{"formula": "rhombohedral MgHg₂ZnSe₄", "sg": "R3m", "case": "+0.8% uniaxial strain along [0001]", "xc": "r2SCAN", "remark": "without LO-TO splitting", "maximum zone-center phonon frequency (no LO-TO splitting) [cm^-1]": 296}
{"formula": "ZnGeN2", "sg": "I-42d", "case": "+1% biaxial strain in the (001) plane", "xc": "LDA", "E_strain [meV per atom]": 1.643, "average in-plane stress (σxx + σyy)/2 (tensile > 0) [GPa]": 2.329}
{"formula": "rhombohedral Al₅N₂P₂Sb", "sg": "R3m", "case": "+2.25% uniaxial strain along [11-20]", "xc": "r2SCAN+SOC", "theoretical energy band gap [eV]": 0.00}
{"formula": "orthorhombic WVSiGe", "sg": "Pmm2", "case": "on the lattice of WTiSiGe", "xc": "vdW-DF-cx", "density of states within about 0.2 eV of the Fermi energy [states/eV per atom]": 0.770}
{"formula": "hexagonal LiSnAs", "sg": "P6₃mc", "xc": "HSE06", "theoretical energy band gap [eV]": 0.00}
{"formula": "AgNiIn3", "sg": "P3m1", "xc": "TM", "density of states within about 0.2 eV of the Fermi energy [states/eV per atom]": 0.229}
{"formula": "triclinic Na₂YAuI₅Br", "sg": "P1", "xc": "r2SCAN", "volume per atom [Å3/atom]": 37.6}
{"formula": "trigonal ordered Mg₀.₅Zn₀.₅O", "sg": "P3m1", "case": "+1.5% uniaxial strain along [0001]", "xc": "rigid-ion Morse (force field)", "E_strain [meV per atom]": 0.628, "uniaxial normal stress (compression negative) [GPa]": 1.206}